Calculated properties

Formula  Theory  Remark  Energy of dissociation at 0 K [eV]
gas-phase dissociation In(NEtMe)3⁻ → In(NEtMe)2⁻ + NEtMe  ωB97M-V//ωB97X-D3(BJ)  not checked against measurements  1.21
gas-phase dissociation SiH3(OiPr)⁺ → SiH2(OiPr) + H⁺  ωB97M-V//ωB97X-D3(BJ)  not checked against measurements  7.71